DFT results

AgAlCu (space group Cc) by GGA-PBEsol => bulk resistivity at room temperature 6.4 μΩ-cm
In$_{3}$Ni$_{2}$ (space group P-3m1), ε_[11-20] = +1.6%, uniaxial by GGA-PBEsol => lowest zone-centre optic mode frequency (negative when imaginary) 107.9 1/cm
SeOF2 (space group Pca21) by r²SCAN+D3(BJ) => computed bandgap 4.57 eV
Al$_{3}$As$_{4}$BiIn$_{2}$ (space group R3m) by PET-OMAD-S (machine-learned potential) => compression modulus 55 GPa
Ca$_{2}$Ga$_{4}$Sr (space group Immm), biaxially strained by +3.6% in the (001) plane by PET-OMAD-S (machine-learned potential) => V/N 26.6 Å3/atom
BaH$_{2}$Pt (space group R-3m) by SCAN+rVV10 => V/N 18.5 Å3/atom
CuInNiTi (space group F-43m) by HSEsol => lowest zone-centre optic mode frequency (negative when imaginary) 140.6 1/cm
CGe$_{3}$HfSi$_{3}$ (space group R3m) by GFN1-xTB (tight binding) => lowest zone-centre optic mode frequency (negative when imaginary) 38.03 1/cm